## chalcopyrite ZnGeSb2
r²SCAN+rVV10 results
bulk modulus: 55 GPa

## cubic GeS2 (No. 205)
r²SCAN+rVV10 results
bulk modulus: 91 GPa
experimental value: GeS2 (amorphous): bulk modulus = 13.5 GPa

## orthorhombic CuCrTiSe4 (No. 74)
DFT-r2SCAN results
bulk modulus: 80 GPa

## orthorhombic Ti3Sn (No. 63)
DFT-PBEsol results
bulk modulus: 127 GPa

## tetragonal Ca4MnSe5 (No. 82)
r²SCAN+rVV10 results
bulk modulus: 39 GPa

## cubic Ni2GaO4 (No. 227)
DFT-r2SCAN results
bulk modulus: 215 GPa

## orthorhombic KLaTa2O7 (No. 38)
DFT-r2SCAN results
bulk modulus: 82 GPa

## YAl3Cl12 (P3112)
r²SCAN+rVV10 results
bulk modulus: 8 GPa

## Heusler Au2HfIn
DFT-r2SCAN results
bulk modulus: 145 GPa

## cubic Hf3TiC4 (No. 221)
DFT-r2SCAN results
bulk modulus: 245 GPa

## tetragonal SnSi3 (No. 115)
DFT-r2SCAN results
bulk modulus: 78 GPa

## monoclinic Ag2Sn2Te3 (No. 14)
r²SCAN+rVV10 results
bulk modulus: 35 GPa

## TiP-type ZrP
DFT-r2SCAN results
bulk modulus: 142 GPa

## orthorhombic Ho2Ga3Si (No. 25)
DFT-r2SCAN results
bulk modulus: 92 GPa

## cubic Pb7SnTe8 (No. 225)
r²SCAN+rVV10 results
bulk modulus: 45 GPa

## monoclinic LaPt2Ge2 (No. 14)
DFT-r2SCAN results
bulk modulus: 136 GPa